Simulation summary

At the r2SCAN meta-GGA level, K2ThTeO6 (Fm-3m, #225) shows a highest lattice vibrational frequency of 799 cm⁻¹, a phonon band centre of 304 cm⁻¹, a Debye temperature Θ_D based on the mean phonon frequency ⟨ω⟩ of 583 K, a widest phononic band gap of 132 cm⁻¹, an energy of zero-point lattice vibrations of 56.5 meV per atom and a c_v at 298 K of 0.380 J g⁻¹ K⁻¹.

At the r2SCAN meta-GGA level, MnCrNbTe4 (Cm) (remark: has imaginary modes; may be too low, without LO-TO splitting) shows a highest lattice vibrational frequency of 229 cm⁻¹.

According to r²SCAN+U, Sr2MnUO6 (P21/c) has a highest lattice vibrational frequency of 692 cm⁻¹, a phonon band centre of 275 cm⁻¹, a Debye temperature Θ_D based on the mean phonon frequency ⟨ω⟩ of 527 K, a widest phononic band gap of 34 cm⁻¹, an energy of zero-point lattice vibrations of 51.1 meV per atom and a c_v at 298 K of 0.373 J g⁻¹ K⁻¹.

At the r2SCAN meta-GGA level, SrMnAsF (P4/nmm) shows a highest lattice vibrational frequency of 369 cm⁻¹, a highest longitudinal-optic mode frequency at the Brillouin zone centre of 364 cm⁻¹, a phonon band centre of 177 cm⁻¹, a Debye temperature Θ_D based on the mean phonon frequency ⟨ω⟩ of 339 K, a widest phononic band gap of 0 cm⁻¹ and an energy of zero-point lattice vibrations of 32.8 meV per atom.

According to r²SCAN+rVV10, As4Se3 (tetraarsenic triselenide) (R-3m, #166) (remark: may be too low, without LO-TO splitting) has a highest lattice vibrational frequency of 285 cm⁻¹.

At the r2SCAN meta-GGA level, InCr5Se8 (Cm, #8) (remark: has imaginary modes; may be too low, without LO-TO splitting) shows a highest lattice vibrational frequency of 298 cm⁻¹.

At the r2SCAN meta-GGA level, Ni3S4 (Fd-3m) shows a highest lattice vibrational frequency of 407 cm⁻¹, a phonon band centre of 255 cm⁻¹, a Debye temperature Θ_D based on the mean phonon frequency ⟨ω⟩ of 488 K, a widest phononic band gap of 7 cm⁻¹, an energy of zero-point lattice vibrations of 47.4 meV per atom and a c_v at 298 K of 0.501 J g⁻¹ K⁻¹.

According to r²SCAN+U, cubic potassium hexafluoromanganate(IV) has a highest lattice vibrational frequency of 688 cm⁻¹, a highest longitudinal-optic mode frequency at the Brillouin zone centre of 685 cm⁻¹, a phonon band centre of 270 cm⁻¹, a Debye temperature Θ_D based on the mean phonon frequency ⟨ω⟩ of 517 K, a widest phononic band gap of 168 cm⁻¹ and an energy of zero-point lattice vibrations of 50.1 meV per atom.

At the r2SCAN meta-GGA level, Sr2HfO4 (P42/ncm, #138) shows a highest lattice vibrational frequency of 822 cm⁻¹, a phonon band centre of 276 cm⁻¹, a Debye temperature Θ_D based on the mean phonon frequency ⟨ω⟩ of 529 K, a widest phononic band gap of 47 cm⁻¹, an energy of zero-point lattice vibrations of 51.3 meV per atom and a c_v at 298 K of 0.351 J g⁻¹ K⁻¹.

According to r2SCAN meta-GGA, Tb4N2Se3 (C2/m) has a highest lattice vibrational frequency of 682 cm⁻¹, a highest longitudinal-optic mode frequency at the Brillouin zone centre of 682 cm⁻¹, a phonon band centre of 207 cm⁻¹, a Debye temperature Θ_D based on the mean phonon frequency ⟨ω⟩ of 396 K, a widest phononic band gap of 115 cm⁻¹ and an energy of zero-point lattice vibrations of 38.4 meV per atom.

According to r²SCAN+rVV10, NaCl-type barium sulfide has a highest lattice vibrational frequency of 258 cm⁻¹, a highest longitudinal-optic mode frequency at the Brillouin zone centre of 258 cm⁻¹, a phonon band centre of 133 cm⁻¹, a Debye temperature Θ_D based on the mean phonon frequency ⟨ω⟩ of 256 K, a widest phononic band gap of 17 cm⁻¹ and an energy of zero-point lattice vibrations of 24.8 meV per atom. As measured, BaS (Fm-3m) has a zone-centre LO phonon of 230 cm⁻¹ (NaCl type).

According to r2SCAN meta-GGA, NaYSiS4 (P21, #4) has a highest lattice vibrational frequency of 600 cm⁻¹, a highest longitudinal-optic mode frequency at the Brillouin zone centre of 599 cm⁻¹, a phonon band centre of 230 cm⁻¹, a Debye temperature Θ_D based on the mean phonon frequency ⟨ω⟩ of 441 K, a widest phononic band gap of 91 cm⁻¹ and an energy of zero-point lattice vibrations of 42.8 meV per atom.